First-principles data

compound & space group & system & method & remark & result & expt. \\
\hline
4H-SiC & #186 & oxygen at an interstitial site neighboring hydrogen at an interstitial site, 4H polytype, charge +1, on the C site with 4 Si at 1.88 to 1.90 Å, atom: O with 1 C at 1.42 Å and 2 Si at 1.75 Å, part of the defect & PBEsol ΔSCF on r2SCAN geometries & such values missed their lab check & core-level O 1s binding-energy shift (relative to O on C's site at charge +2) -0.07 eV & - \\
an O vacancy holding one H in amorphous In-Ga-Zn oxide (In:Ga:Zn = 5:1:6) & - & charge 0, with H bonded to Zn at 1.65 Å, In at 1.88 Å, and 2.44 Å from the nearest O & r2SCAN meta-GGA & a learned potential made the glass & Bader charge of H -0.45 e & - \\
atomic fluorine adsorbate on unpassivated ZrN(100) & - & coverage 0.73 per nm² & rev-vdW-DF2 & - & shortest bond from adsorbate F to surface Zr 1.98 Å & - \\
the second intermediate in the aqueous cleavage of the Si-O bond of Si(OH)3-OC2H5 (a cluster model of deposited SiO2) by HF2⁻ & - & 3 further explicit waters, etchant at 1 mol/L, associative path; at this point: adduct & ωB97M-V/SMD//B3LYP-D4 & - & Si-O Wiberg bond order (bond to the leaving group) 0.40; intrinsic atomic orbital charge on the central Si 1.92 e; intrinsic atomic orbital charge on the leaving O -0.59 e; Si-F Wiberg bond order (new bond) 0.51 & - \\
Si vacancy near the interface of HfO2/SiO2 on Si0.75Ge0.25(001) strained to Si & - & 7.3 Å into the Si0.75Ge0.25 from interface 1, the upper (001) face of Si0.75Ge0.25 against SiO2, at a site bonded to 2 Ge + 2 Si & HSE06 hybrid DFT & one site in one model; a nearby site is lower; a lower state of another sort isn't counted; not converged with the cell's size; this method missed its lab check & effective correlation energy U (charge +1) 0.32 eV; effective correlation energy U (charge 0) 0.37 eV & - \\
Sr-Pd compound SrPd$_5$ & #191 & - & r2SCAN meta-GGA & not checked against measurements & Fermi surface area summed over both spins 29.7 Å⁻²; mean Fermi velocity 4.57 ×10⁵ m/s; density of states at the Fermi level 0.872 states/(eV atom) & - \\
MgCu2-type BaPt$_2$ & - & - & r2SCAN meta-GGA & - & lattice constant a 7.991 Å & a = 7.904 Å (MgCu2 type) \\
a shorted capacitor of tetragonal (P4mm) BaTiO3 (001) between Pt(001) electrodes & - & 21 cation planes thick, ending in TiO2, fcc Pt strained to fit the film, abrupt single-domain model & PBEsol with a finer k-mesh on r2SCAN+rVV10 geometries & the same calculation in r2SCAN+rVV10 missed its lab check; carriers spilled into the film in r2SCAN+rVV10, so barriers and fields reflect a pinned band edge, not the interface; includes any change in the interface's bonding & change in the electron barrier on polarization switching (pointing away from the electrode minus toward it) 0.45 eV & - \\
amorphous In-Ga-Zn oxide (In:Ga:Zn = 1:3:2) & - & Ga atom (with a share of the trapped electrons; neighbours O at 1.92, 1.93 and 1.99 Å; nearest metal Zn at 2.52 Å; 1.44 Å from the defect) at an O vacancy (charge 0; the missing O was bonded to 1 In, 1 Ga and 1 Zn; nearest metals Ga at 1.4 Å, Zn at 1.6 Å, In at 2.4 Å, Ga at 3.1 Å and In at 3.4 Å) & HSE06 on r2SCAN geometries & such values missed their lab check; a learned potential made the glass; the sign means little, as η is near 1 & quadrupole coupling C_Q of ⁷¹Ga -16.4 MHz; field-gradient asymmetry η 0.89 & - \\
a-InZnO (In:Zn = 5:1) & - & Zn atom (bonded to 5 O; 2.89 Å from the defect) at interstitial H (charge +1; as a hydroxyl; nearest metals In at 2.4 Å, Zn at 2.5 Å, In at 2.6 Å, Zn at 2.9 Å and In at 3.2 Å) & LAK on r2SCAN geometries & such values missed their lab check; a learned potential made the glass & quadrupole coupling C_Q of ⁶⁷Zn 16.8 MHz & - \\
glassy Ga$_2$O$_3$ & - & Ga atom (bonded to 4 O; 2.83 Å from the defect) at an O vacancy (charge +2; the missing O was bonded to 3 Ga; nearest metals Ga at 2.6 Å, Ga at 2.8 Å, Ga at 2.8 Å, Ga at 3.0 Å and Ga at 3.2 Å) & HSE06 on r2SCAN geometries & such values missed their lab check; a learned potential made the glass & quadrupole coupling C_Q of ⁷¹Ga -18.3 MHz & - \\
a-InZnO (In:Zn = 1:3) & - & Zn atom (bonded to 4 O; 3.63 Å from the defect) at interstitial H (charge -1; as H on metal; nearest metals Zn at 1.7 Å, In at 1.9 Å, Zn at 2.6 Å, Zn at 2.8 Å and Zn at 3.2 Å) & r2SCAN meta-GGA & not checked against measurements; a learned potential made the glass; usually not the lowest form at this charge; without the cell's charged background, about 0.2 eV higher per unit of positive charge; with the core hole its sign may differ & initial-state Zn 1s binding-energy shift (relative to its element's mean in the defect-free film) -0.18 eV; initial-state Zn 1s binding-energy shift (relative to the same atom without the defect) -0.04 eV & - \\
glassy InGaZnO$_4$ & - & Ga atom (bonded to 5 O and 1 H; to 5 O without the defect; 1.84 Å from the defect) at an O vacancy holding two H (charge 0; as two H on metals; the missing O was bonded to 1 In, 1 Ga and 1 Zn; nearest metals Ga at 1.8 Å, Zn at 2.2 Å, In at 2.3 Å, Zn at 2.8 Å and Ga at 3.6 Å) & HSE06 on r2SCAN geometries & such values missed their lab check; a learned potential made the glass; includes a lasting rearrangement of the glass & quadrupole coupling C_Q of ⁷¹Ga -11.5 MHz & - \\
N_O in amorphous In-Ga-Zn-O (In:Ga:Zn = 4:1:1) & - & at an O site originally bonded to Ga at 1.98 Å, Zn at 2.05 Å, In at 2.11 Å, In at 2.21 Å & r2SCAN meta-GGA & a learned potential made the glass; not checked against measurements, and a related check on crystals missed; a single hole may be bound too weakly; one site in one model; may include the glass's own relaxation; includes a lasting rearrangement of the glass & effective correlation energy U -0.41 eV & - \\
wurtzite Al$_{0.75}$Sc$_{0.25}$N with zirconium substituted on 6.25% of cation sites and a compensating cation-vacancy concentration of 2.08% of cation sites & - & (0001) film at +3% biaxial strain, one quasi-random Al32Sc12Zr3N48 cell, single domain & r2SCAN meta-GGA & not checked against measurements & piezoelectric constant e31 -0.54 C/m²; piezoelectric constant e15 -0.03 C/m²; piezoelectric constant e31,f of a clamped film -3.70 C/m² & - \\
the reaction NH3* → NH2* + H* on Al/Ni-terminated NiAl(110) & - & - & harmonic transition-state theory on r2SCAN+rVV10//rev-vdW-DF2 & the same calculation in rev-vdW-DF2 missed its lab check on barriers & log10 of the forward rate constant in s⁻¹ (200 °C) 1.7; log10 of the forward rate constant in s⁻¹ (300 °C) 3.5; log10 of the forward rate constant in s⁻¹ (400 °C) 4.8; log10 of the backward rate constant in s⁻¹ (300 °C, per site at unit coverages) 4.0; log10 of the reaction probability per collision from the gas (300 °C) -3.7 & - \\